Computed values

Task: estimate the HISS result for platinum on the aluminum site in aluminum nitride (net spin 1 μB at charge -2 and 0 μB at charge -3) (remark: such barriers missed their lab check, and real ones can be far lower).
Answer: height of the crossing point above the initial-state minimum in the configuration coordinate diagram, electron capture at q = -2 0.26 eV and Marcus-theory energy barrier to electron capture, initial charge -2 0.09 eV

Task: estimate the RPBE//rev-vdW-DF2 result for the reaction Ni(CH2CHCH2)(Cp)* + H* → Ni(CH2CHCH2)* + CpH* on Al-terminated Ni2Al3(10-11) (remark: this method puts whole depositions too far uphill).
Answer: ΔE of reaction with adsorbates at infinite separation -2.28 eV

Task: estimate the PBEsol on r2SCAN geometries result for one impact of a neutral 25 eV Xe atom on Cl-terminated Si(100)-(2×1) (one Cl per dimer atom) (incident along the normal, on a line that passes 1.91 Å from Si 1.2 Å below the top and 0.14 Å from Si 2.5 Å below the top, slab at 0 K, at the moment of the greatest force on the projectile) (remark: not checked against measurements; one trajectory, not a mean).
Answer: E_pot − E_pot(slab at rest, projectile at ∞) 8.13 eV

Task: estimate the HSE06 result for the lithium interstitial paired with zinc on the gallium site in beta-gallium(III) oxide (space group C2/m) (in its lowest form at each charge) (remark: the supercell may bias an open shell's anisotropy; not checked against measurements).
Answer: defect level E(+2/+1) − Ev, hydrostatic strain with ΔV/V₀ = -1.5% 0.323 eV, defect level E(+2/+1) − Ev, hydrostatic strain with ΔV/V₀ = +1.5% 0.448 eV, (+2/+1) charge transition level above the VBM at +2% biaxial strain in the (001) plane 0.344 eV, (+2/+1) charge transition level above the VBM at -1% strain under uniaxial stress along [100] 0.381 eV and (+2/+1) charge transition level above the VBM at +1% strain under uniaxial stress along [100] 0.393 eV

Q: What does r²SCAN give for cubic zinc-blende GaN with 8.33% of the cations substituted by Be and 8.33% by Si (stress-free, one quasi-random Ga40Be4Si4N48 cell) (remark: not checked against measurements)?
A: The unit-cell parameter a is 4.429 angstrom.

Q: What does r²SCAN give for O on As's site next to Si on Al's site in zinc-blende AlAs (space group F-43m) (charge 0, C3v symmetry, local vibrational mode: the highest of 8, 2-fold degenerate)?
A: The proportion of the vibrational mode's kinetic energy localised on the oxygen of the defect is 0.74, the fraction of the mode's kinetic energy on an Al atom 1.90 Å from the defect's O (largest fraction among 3 such atoms) is 0.07, the fraction of the mode's kinetic energy on an Al atom 1.90 Å from the defect's O (2nd largest fraction among 3 such atoms) is 0.07 and the KE(Al)/KE(mode) for Al at 1.90 Å from defect O (3rd highest ratio of 3 such atoms) is 0.07.

Task: estimate the RPBE on r2SCAN geometries result for vacancy-mediated migration of cobalt in copper dialuminide (space group I4/mcm) (starting from Co on Al's site and a vacancy of Al, whose lowest pair has Co moved to Cu's site, rich limits set by the pure elements or spontaneous vacancies, ignoring other compounds) (remark: the same calculation in r2SCAN missed its lab check; diffusion in real samples may be far faster).
Answer: activation energy of diffusion with equilibrium vacancies, Cu-rich 1.65 eV and activation energy of diffusion with equilibrium vacancies, Al-rich 1.88 eV

Q: What does r2SCAN molecular dynamics give for the recoil ejection of Hf from the surface of fluorinated monoclinic HfO2(001) with 7.6 bridging F per nm² (kick 50° from the outward normal at a random open azimuth to the Hf atom, which has 4 Hf-O and 2 Hf-F bonds to the surface and lies 1.13 Å below the highest atom, 1.06 nm² cell at 0 K, one trajectory after a recoil of 36.23 eV, the departing fragment being the kicked atoms with any ligands that hung on them, less any that have broken away) (remark: may be off, as the trajectory didn't conserve energy well)?
A: The restoring force on the departing fragment at 13.06 fs is -0.21 eV/Å, the restoring force on the departing fragment at 25.58 fs is 2.86 eV/Å, the restoring force on the departing fragment at 39.04 fs is 5.37 eV/Å, the restoring force on the departing fragment at 53.55 fs is 4.03 eV/Å, the restoring force on the departing fragment at 71.32 fs is 6.70 eV/Å and the restoring force on the departing fragment at 92.56 fs is 3.24 eV/Å.

Task: estimate the DD-PBE0 on HSE06 geometries result for aluminum on the zirconium site paired with aluminum on the zirconium site in HZO (space group Pc) (polar orthorhombic phase, Hf and Zr in alternate (001) planes, charge -1, spin 1/2, about C1 symmetry, nucleus: O with 1 Al at 2.04 Å, 1 Zr at 2.04 Å, 1 Hf at 2.14 Å and 1 O at 2.24 Å, 2.24 Å from the atom with the most spin) (remark: this charge is never the stable one).
Answer: isotropic hyperfine interaction with the oxygen-17 nucleus -57.5 MHz, A_dip(¹⁷O) (A∥ = A_iso + 2A_dip) -36.8 MHz, oxygen-17 quadrupole coupling constant (QCC) -2.61 MHz and N↑ − N↓ in the atom's Voronoi cell 0.221 electrons

Task: estimate the r2SCAN ΔSCF result for Pt on Mg's site in MgO (space group Fm-3m) (charge +2, atom: O with 1 Pt at 2.05 Å and 5 Mg at 2.14 to 2.23 Å, 2.0 Å from the defect) (remark: such values missed their lab check).
Answer: O 1s BE shift vs. pristine crystal 1.68 eV, initial-state component of the oxygen 1s XPS chemical shift, referenced to the defect-free host 2.27 eV and final-state contribution to the O 1s core-level shift relative to the perfect crystal -0.59 eV

Q: What does r²SCAN give for an O atom (bonded to 4 In and 1 Zn; 3.24 Å from the defect) at an O vacancy holding one H (charge -1; as H on metal; the missing O was bonded to 4 In; nearest metals In at 1.9 Å, In at 1.9 Å, In at 2.2 Å, In at 2.7 Å and In at 3.9 Å) in amorphous In-Ga-Zn oxide (In:Ga:Zn = 4:1:1) (remark: not checked against measurements; a learned potential made the glass; it may ionize in a larger cell; metals trap two of the electrons, and in HSE06 such forms are almost never as stable as charge +1; without the cell's charged background, about 0.2 eV higher per unit of positive charge; with the core hole its sign may differ)?
A: The initial-state oxygen 1s core-electron binding energy minus its mean value in the film without defects is -0.03 eV and the ΔEB(O 1s, initial state) with respect to the same site in the defect-free cell is -0.27 eV.

Task: estimate the r²SCAN result for an In atom (bonded to 6 O; 3.56 Å from the defect) at an O vacancy holding one H (charge -1; as H on metal; the missing O was bonded to 2 In and 1 Ga; nearest metals Ga at 1.6 Å, In at 1.6 Å, In at 2.8 Å, Ga at 3.2 Å and Zn at 3.5 Å) in amorphous indium gallium zinc oxide with an atomic ratio of In:Ga:Zn = 2:1:2 (remark: such values missed their lab check, which had only other elements; a learned potential made the glass; it may ionize in a larger cell; metals trap two of the electrons, and in HSE06 such forms are almost never as stable as charge +1).
Answer: quadrupole coupling constant C_Q of ¹¹⁵In 205 MHz and quadrupolar asymmetry parameter ηQ 0.80

Q: What does rev-vdW-DF2 give for MoCl4 on H-precovered Mo(321) (10.8 H/nm²) (1.11 nm² cell) (remark: an adsorbed state may be short-lived; it may split as it lands)?
A: The shortest adsorbate-surface Mo-Mo bond length is 2.49 angstrom, the shortest Cl–Mo bond length between adsorbate and surface is 2.44 angstrom and the largest Mo-Cl bond length inside the adsorbate is 2.77 angstrom.

Task: estimate the GGA-PBEsol result for interstitial iron diffusion in gallium(III) nitride (path: the lowest for long-range travel within one plane, charge +1) (remark: a rival form or path lies close; the supercell may bias an open shell's anisotropy; not checked against measurements).
Answer: dE_m/dε for in-plane biaxial strain, (001) plane (ε > 0 in tension) -33 meV/%, lower limit over orientations of the slope of hopping barrier versus tensile strain, uniaxial loading along [100] -36 meV/% and highest change in migration barrier per unit tensile strain over all orientations, uniaxial stress along [100] 29 meV/%

Q: What does r²SCAN give for an In atom (bonded to 5 O; 3.41 Å from the defect) at an O vacancy (charge +2; the missing O was bonded to 3 In; nearest metals In at 2.2 Å, In at 2.4 Å, In at 2.7 Å, Zn at 2.9 Å and In at 3.4 Å) in amorphous In-Zn-O with In:Zn = 5:1 (remark: such values missed their lab check, which had only other elements; a learned potential made the glass)?
A: The quadrupole coupling constant C_Q of ¹¹⁵In is 90 MHz and the quadrupolar asymmetry parameter ηQ is 0.71.

Task: estimate the r²SCAN result for zinc on the copper site paired with sodium on the copper site in copper(I) oxide (space group Pn-3m) (charge -1) (remark: such values missed their lab check, which had only other elements).
Answer: Cu 2p binding-energy shift from the defect-free crystal in the initial-state approximation (average of 2 atoms 2.9 Å from the defect center) -0.56 eV, initial-state ΔEB(Cu 2p), defective minus perfect crystal, for a single atom 3.0 Å from the defect centre (lower signed value of 2 site types there) -0.43 eV, Cu 2p BE shift vs. defect-free bulk in the initial-state approximation (single atom 3.0 Å from the defect centre, higher-valued of 2 environments at this distance) -0.37 eV, Cu 2p EB(defective) − EB(pristine) in the initial-state picture for an atom 3.1 Å from the defect centre -0.51 eV, initial-state ΔEB(Cu 2p), defective minus perfect crystal, for a single atom 3.2 Å from the defect centre (lower signed value of 2 site types there) -0.59 eV and Cu 2p BE shift vs. defect-free bulk in the initial-state approximation (single atom 3.2 Å from the defect centre, higher-valued of 2 environments at this distance) -0.51 eV

Q: What does HSE06 give for silicon on the zirconium site paired with niobium on the zirconium site in baddeleyite (zirconium dioxide) (charge -1, spin 1, about C1 symmetry, nucleus: Nb with 7 O at 2.15 to 2.30 Å, part of the defect and with the most spin) (remark: not checked against measurements)?
A: The CQ(⁹³Nb) is -28.5 MHz and the electric field gradient asymmetry parameter is 0.83.

Q: What does PBEsol on HSE06 geometries give for iron on the hafnium site in hafnon (hafnium orthosilicate) (charge -2, spin 2, about D2d symmetry, nucleus: O with 1 Si at 1.60 Å and 1 Hf at 2.03 Å, 2.39 Å from the atom with the most spin, mean of 4 alike)?
A: The isotropic hyperfine interaction with the oxygen-17 nucleus is -6.18 MHz, the A_dip(¹⁷O) (A∥ = A_iso + 2A_dip) is -1.82 MHz, the oxygen-17 quadrupole coupling constant (QCC) is -2.96 MHz and the N↑ − N↓ in the atom's Voronoi cell is 0.038 electrons.

Task: estimate the r²SCAN result for Ar migration by the interstitial mechanism in ZrSi2 (space group Cmcm) (at rest Ar takes a site of Si and pushes that atom out, at the highest saddle for diffusion along [100], Ar next to 3 Zr and 8 Si, host Si displaced off the lattice sites).
Answer: smallest ħω of the three localized Ar modes in a rigid host lattice 20 meV, second-lowest of the three local vibrational mode energies of Ar (host atoms fixed) 22 meV and highest Ar vibrational frequency ħω in the rigid-lattice approximation 35 meV

Task: estimate the GGA-PBEsol result for diffusion of the substitutional Co–V_Ru complex along the [1-10]-axis Σ3 (111) symmetric tilt grain boundary of RuAl (CsCl type) (remark: not checked against measurements).
Answer: ΔE_seg (reference: same defect in bulk RuAl, negative = segregation favored) -0.98 eV

Q: What does HSE06 give for scandium on the silicon site paired with boron on the silicon site in 4H-silicon carbide (in its lowest form at each charge) (remark: its two charges lie on unlike sites or axes; not checked against measurements)?
A: The (0/−) charge transition level above the VBM is 0.86 eV, the pressure dependence of the (0/-1) level above EV, d(ET − EV)/dP is 17 meV/GPa and the pressure coefficient of the (0/-1) transition level relative to the conduction band, as depth below the CBM is -15 meV/GPa.

Q: What does r²SCAN give for interstitial silver diffusion in molybdenum monocarbide (space group P-6m2)?
A: The QB(Ag, TS) from Bader charge analysis is -0.19 e, the Ag magnetic moment at the saddle point is 0 μB, the relaxation volume ΔV_rel at the transition state is 21.8 Å^3, the d_min(Ag-C) at the TS is 2.08 angstrom and the d_min(Ag-Mo) at the TS is 2.33 angstrom.

Task: estimate the binary-encounter-Bethe (BEB) theory on G0W0 levels//ωB97X-D3(BJ) result for gaseous GeCl4(PMe3) (name: tetrachloro(trimethylphosphine)germanium) (remark: not checked against measurements).
Answer: total electron-impact ionization cross section at 70 eV 30.5 Å², total electron-impact ionization cross section at 100 eV 29.0 Å², total electron-impact ionization cross section at 200 eV 22.1 Å², total electron-impact ionization cross section at 500 eV 12.6 Å² and total electron-impact ionization cross section at 1000 eV 7.51 Å²

Task: estimate the r2SCAN+rVV10 result for the etch step (*O)3SiH + H2O(g) → (*O)2SiH(OH) + *OH (H2O breaking the Si-O back bond) on α-cristobalite SiO2(101) with a surface Si-H density of 4.9 nm⁻² (1.63 nm² cell).
Answer: Si-O distance at the transition state (a bond that the reaction forms) 1.83 Å, O-H distance at the transition state (a bond that the reaction forms) 1.13 Å, scissile O–H bond length in the transition structure 1.30 angstrom, scissile Si–O bond length in the transition structure 1.86 angstrom and TS imag. freq. (lower limit) 783 cm⁻¹

Q: What does rev-vdW-DF2 on r2SCAN+rVV10 geometries give for one Cs atom on free-standing monolayer 1T-ZrS2 with two S vacancies, one in each face and as close as they can be (remark: not checked against measurements; the empty opening is metastable)?
A: The through-sheet diffusion barrier from where the atom lands is 2.68 eV.

Q: What does rev-vdW-DF2 give for SiH3N(CH3)2 adsorbed on Ru/Si-terminated CsCl-type RuSi(110) precovered with 4.1 N(CH3)2 per nm² (0.97 nm² cell) (remark: this method missed its lab check on clean surfaces; the surface itself rearranges; the layer rearranges into a higher form than its reference, and a lower one may exist; a pose with a barely broken bond is lower; an adsorbed state may be short-lived)?
A: The surface binding energy of the adsorbate, Eb (negative if bound) is -0.88 eV.

Task: estimate the LAK on r2SCAN geometries result for GaAlAs2 (P-4m2) with Be on 12.5% of the Al sites (1.4×10²¹ cm⁻³) (ordered alloy, periodic array of neutral dopants, at the undoped r2SCAN lattice, no spin-orbit coupling) (remark: the same calculation in HSE06 missed its lab check).
Answer: computed band-gap change ΔEg for jellium hole doping of the pure host to the same carrier concentration 0.018 eV, increase in the optical gap ΔEg,opt (undoped host, equal hole density in jellium) 0.340 eV, optical effective mass of the undoped host with the same number of holes in a jellium background 0.529 mₑ and unscreened plasmon energy of the undoped host at matched hole density in a homogeneous neutralizing background 1.89 eV

Task: estimate the RPBE//r2SCAN+rVV10 result for the reaction HfI* + F* + SiI4(g) → HfI2* + SiFI3(g) at a top Hf atom (originally bonded to 6 F) on amorphous HfOF2 (1.39 nm² cell) (remark: not checked against measurements; a state may be metastable; one site of one small amorphous model).
Answer: reaction energy of the ligand's uptake 0.60 eV

Q: What does RPBE//r2SCAN+rVV10 give for the reaction Hf(NMe2)3* + F* + Ga(NMe2)3(g) → Hf(NMe2)4* + GaF(NMe2)2(g) at a top Hf atom (originally bonded to 6 F) on amorphous HfF4 (1.39 nm² cell) (remark: not checked against measurements; a state may be metastable; one site of one small amorphous model)?
A: The reaction energy of the ligand's uptake is -0.13 eV.

Q: What does r²SCAN give for Sn solute at the (11-23)[1-100] STGB in hcp Ru (substituting for Ru, 1.21 solute atoms per nm²)?
A: The minimum Sn-Ru internuclear distance is 2.71 angstrom, the tin solute charge by Bader partitioning is 0.60 e and the additional expansion perpendicular to the boundary plane vs. the clean boundary is 0.04 angstrom.

Q: What does HSE06+D3(BJ)//r2SCAN+rVV10 give for Zn6 cluster on freestanding monolayer MoS2 with one in 16 top S atoms missing (lowest form found, unreacted with the surface) (remark: the same calculation in r2SCAN+rVV10 missed its lab check; a larger cell may hold a lower, longer shape)?
A: The cluster binding energy per atom with respect to atoms in vacuum (> 0 if bound) is 0.99 eV.

Task: estimate the r2SCAN+rVV10 result for the ligand transfer F* + AlCl(CH3)2 → CH3* + AlFCl(CH3), which hands CH3 to the added Zr atom (originally bonded to 6 F) on β-ZrF4(100) with one extra ZrF4 unit (1.54 nm² cell) (remark: not checked against measurements; a surface atom is also pulled from its site; the product has a lower form).
Answer: reaction energy ΔE = E(separated products) − E(separated reactants) 1.39 eV and desorption energy of the product molecule 2.86 eV